Computed values

| Formula | Functional | Nearest Rh neighbor distance at the minimum-energy binding site [Å] | Height above the topmost atom of the clean surface at the most stable adsorption site [Å] | Bader partial charge at the energetically preferred site [e] | Hirshfeld spin moment (absolute value) of the adsorbed atom at its global-minimum adsorption site [μ_B] | Relative energy of the hcp site with respect to the fcc site [eV] |
|---|---|---|---|---|---|---|
| one W adatom on the Rh(111) surface biaxially compressed by 3% | PBEsol | 2.28 | 1.78 | 0.73 | 0.00 | -0.102 |